Simulation summary

According to r²SCAN ΔSCF on r²SCAN+rVV10 geometries, a Si atom (in C3H9Si; bonded to 3 C, and to 3 Ta of the surface) of the adsorbed product of the step SiHMe3 → SiMe3* + H* on uncovered (110) face of tantalum (areal coverage of 0.81 per square nanometer) (remark: not checked against measurements; the product may have lower forms) has a core-level Si 2p3/2 binding-energy shift (relative to Si bonded to H and 3 C in gaseous SiHMe3, after adding the adsorbate-free surface's work function) of -1.29 eV, an initial-state part of the Si 2p3/2 shift (relative to Si bonded to H and 3 C in gaseous SiHMe3, after adding the adsorbate-free surface's work function) of 1.58 eV and a final-state (screening) part of the Si 2p3/2 shift (relative to Si bonded to H and 3 C in gaseous SiHMe3, after adding the adsorbate-free surface's work function) of -2.87 eV.
At the HSE06-D3(BJ)//r²SCAN+rVV10 level, the etch step Cl2(g) → Cl (on a further Ge) + Cl (on a further Ge), with the surface's Ge-Ge and Ge-Ge parted, and Ge-F formed (the first reaction of Cl2 near the Ge-Ge back bond of (*Ge)GeF3; once the site has reacted with 2 F2) on F-terminated Ge(111) with one F per top-layer Ge atom (1.25 nm² surface cell) (remark: not checked against measurements; a ligand bridges two atoms, which the equation doesn't show; an adsorbed atom starts beneath the surface) shows a product energy with respect to the separated reactants of -0.83 eV.
At the ωB97X-D3(BJ) level, the homogeneous gas reaction in which RhH(CO)3 oxidatively adds Si2H6 to afford RhH(SiH3)2(CO)3 shows a d(Si–Si) of the cleaved bond in the product of 2.99 Å, a product Mayer bond order (MBO) for the broken Si–Si bond of 0.15, a Rh-Si bond distance in the product (shorter new bond) of 2.38 Å, a MBO of the shorter newly formed Rh–Si bond in the product of 0.78, a length of the longer newly formed Rh–Si bond in the product of 2.39 Å and a longer new Rh-Si bond in the product, Mayer bond order of 0.78.
According to B3LYP-D4/C-PCM, Si(CH3)(OH)2–OSi(OH)3 + H2F3⁻(aq) (Si–O cleavage, low-k SiCOH cluster model) (associative pathway, 3 additional explicit waters, etchant concentration 1 mol/L) (remark: this method missed its lab check) has a G(top) − G(bottom) at 25 °C for the two points that set the ωB97M-V barrier of 72.4 kJ/mol.
At the r²SCAN+rVV10//rev-vdW-DF2 level, the reaction Ru(cymene)(chd)* + O* → Ru(chd)* + cyclo[C(CH(CH3)2)CHCHC(CH3)(O)CHCH]* on Ru(10-11) (chd: 1,3-cyclohexadiene, cymene: p-cymene) (remark: this method puts whole depositions too far uphill; an adsorbate's ring lies on the surface, and has nearly left its metal) shows a ΔE_r (each adsorbed species calculated separately) of -2.44 eV.
According to HSE06 on r²SCAN geometries, a Ga atom (neighbours O at 1.85, 1.85, 1.86 and 1.92 Å; nearest metal Ga at 3.00 Å; 2.15 Å from the defect) at an O vacancy with one H 2.3 Å away (charge 0; as H on metal; the missing O was bonded to 3 Ga; the metals nearest to the vacant site are Ga at 1.8 Å, Ga at 2.0 Å, Ga at 2.2 Å, Ga at 3.1 Å and Zn at 3.4 Å) in amorphous Ga-Zn-O with Ga:Zn = 5:1 (remark: a learned potential made the glass; this form is never the stable one in HSE06) has a s-channel spin population in the atom's projector augmented-wave sphere of 0.002 electrons, a n_p↑ − n_p↓ within the atomic PAW sphere of 0.010 electrons and an atomic d spin population ρ_d within the PAW radius of 0.008 electrons.
At the PBEsol on r²SCAN geometries level, Ir_i in TaN [P-62m] (remark: not checked against measurements; may not be converged with the cell's size) shows a solution energy of Ir relative to bulk Ir of 7.87 eV.
According to ωB97M-V/SMD//B3LYP-D4, the intermediate in the aqueous cleavage of the Ti-N bond of Ti(OH)3-NHTi(OH)3 (a cluster model of the oxidised surface of a nitride of Ti) by NH2OH (by its O) (3 further explicit waters, etchant at 1 mol/L, a path on which the metal first binds the new group; at this point: with the bond whole and a new group other than water on the metal) has a Ti(central)–N(leaving) Wiberg index of 0.53, an IAO charge on the central Ti atom of 1.39 e and an IAO atomic charge on the departing N atom of -0.97 e.
At the rev-vdW-DF2 level, AlCl3(ads) → AlCl2(ads) + Cl(ads) over Cl-precovered (5.9 per nm²) Al/Rh-terminated RhAl(110) (surface cell area 1.01 nm²) (remark: this method missed its lab check on clean surfaces' barriers; the saddle has no imaginary mode on a rigid slab; the layer rearranges into a higher form than its reference, and a lower one may exist; any barrier to entering the layer is left out) shows an energy of the activated complex relative to the reactant in the gas phase of -0.60 eV.
At the r²SCAN on r²SCAN+rVV10 geometries level, a surface Zn atom (bonded to 2 F and O, and to Cl of the adsorbate; 0.1 Å below the adsorbate-free surface's top heavy atom; one of 2 alike) beside reacted SiHCl3 (split into Cl2HSi (on O) and Cl (on Zn)) on fluorinated w-ZnO(10-10), 11.9 F nm⁻² (areal coverage of 0.75 per square nanometer) (remark: the surface is metastable, as it has a lower form; other products may be lower) shows a Zn Bader charge (ground state) of 1.36 e, a q_Bader(Zn) with the core hole (hole charge included) of 1.95 e and a spread of initial-state Zn 2p3/2 binding-energy shifts over like sites (maximum minus minimum) of 0.20 eV.
According to transition-state theory on r²SCAN+rVV10, a single Al adatom at an A-type step on Al(111) with 50% Ag in the edge row, at every other site (remark: this method missed its lab check on barriers; the adatom is metastable, as it's lower once it enters or rearranges the surface; the added element's arrangement is assumed; the prefactor is assumed, and may be tenfold off; only a scale, as the barrier is under 3 kT) has a per-path rate constant for interlayer exchange down the step at 25 °C of 1.7e+12 s⁻¹, a per-path rate constant for interlayer exchange down the step at 100 °C of 1.8e+12 s⁻¹, a per-path rate constant for interlayer exchange down the step at 250 °C of 2.1e+12 s⁻¹ and a per-path rate constant for interlayer exchange down the step at 400 °C of 2.3e+12 s⁻¹.
At the r²SCAN-D4/SMD//B3LYP-D4 level, the aqueous cleavage of the Si-Si bond of SiHF-Si on an edge of a ten-atom cage cut from silicon and capped with H, as on a (100) face (a cluster model of silicon) by water (helped by H3PO4) (3 further explicit waters, etchant at 1 mol/L, associative path) (remark: this method missed its lab check) shows an overall free-energy barrier ΔG‡ (25 °C, largest climb from the reactants or any earlier minimum) of 81.2 kJ/mol and a log10 of the per-bond transition state theory rate in s⁻¹ at 25 °C in 1 M etchant of -1.4.
At the optB88-vdW//rev-vdW-DF2 level, AlH(CH3)2* ⟶ AlH(CH3)* + CH3* on Al/Co-terminated CoAl(110) with a CO areal density of 6.6 per nm² (surface cell area 0.91 nm²) (remark: the same calculation in rev-vdW-DF2 missed its lab check on clean surfaces' barriers; the layer rearranges into a higher form than its reference, and a lower one may exist) shows an activation energy from the adsorbed reactant of 0.80 eV, an activation energy of the reverse reaction from the separately adsorbed products of 1.00 eV and an energy of the activated complex relative to the reactant in the gas phase of -1.16 eV.
At the DFT-r2SCAN level, C_N-O_N in AlN (charge 0, Cs symmetry, atom: the defect's C, with 4 Al as neighbours) shows a largest wavenumber from the one-atom partial Hessian (rest of the lattice frozen) of 791 cm^-1, a ν̃_E (intermediate-stiffness axis, all other atoms fixed) of 758 cm^-1 and an Einstein-oscillator wavenumber ν̃_E for one atom vibrating along its axis of smallest force constant in an otherwise rigid lattice of 741 cm^-1.
At the r²SCAN + transition-state theory with a kT/h prefactor level, near-interface Si dangling bond (back bonds: 2 Si, 1 O) in HfO2 on Si(001) (0.4 Å into the Si from interface 1, the upper (001) face of Si against HfO2, total charge 0, reaction: Si-H → H in one of that atom's back bonds) (remark: one path at one site in one model; the same calculation in HSE06 missed its lab check) shows an order of magnitude, log10(k/s⁻¹), of the forward rate with zero-point vibrational energy correction at 125 °C of -9.4 and an order of magnitude, log10(k/s⁻¹), of the forward rate with zero-point vibrational energy correction at 400 °C of -0.1.
At the LAK on r²SCAN geometries level, an O atom (bonded to 3 In and 1 Ga; 3.73 Å from the defect) at an O vacancy with one H 2.9 Å away (charge -1; as H on metal; the missing O was bonded to 2 In, 1 Ga and 1 Zn; the metals nearest to the vacant site are Ga at 1.4 Å, In at 2.0 Å, In at 2.2 Å, Zn at 2.4 Å and Ga at 3.2 Å) in amorphous phase of In-Ga-Zn-O with 3:1:1 cation stoichiometry (remark: such values missed their lab check; a learned potential made the glass; the structure isn't a minimum in HSE06; it may ionize in a larger cell; metals trap two of the electrons, and in HSE06 such forms are almost never as stable as charge +1) shows a ¹⁷O quadrupolar coupling constant C_Q of -2.17 MHz.